Simulation summary

[r²SCAN+rVV10] HgGaBiSe in P63mc: average volume per atom = 30.3 A^3/atom
[r²SCAN+rVV10] Pr2Cd3Sb4 in P-3m1: average volume per atom = 31.0 A^3/atom
[r²SCAN+rVV10] LaSe₂F in Imma: average volume per atom = 25.2 A^3/atom
[r²SCAN+U] V₂LiO₃ in C2/m: average volume per atom = 9.1 A^3/atom
[DFT-r2SCAN] C15 Laves phase Ir₂Ce, no spin: average volume per atom = 18.1 A^3/atom
[DFT-r2SCAN] Nb5CuB3 in C2/m: average volume per atom = 13.0 A^3/atom
[r²SCAN+rVV10] ordered InTe₀.₅Se₀.₅ in Cm: average volume per atom = 32.7 A^3/atom
[r²SCAN+U] CuSr₂SbO₆ in Fm3̄m: average volume per atom = 12.2 A^3/atom